r²SCAN on HSE06 geometries gives the C_O–Ga_Zr pair in m-ZrO2 (charge 0, spin 1/2, on the O site with 3 Zr at a mean 2.09 Å, about C1 symmetry, nucleus: Zr with 7 O at 2.04 to 2.35 Å, 3.32 Å from the atom with the most spin) (remark: this charge is never the stable one; the isotropic part is numerically unsure by about 3 MHz; the isotropic part lacks core polarization; in a test radical the isotropic part was over 25% off the all-electron value) an isotropic hyperfine parameter a for zirconium-91 of -7.40 MHz.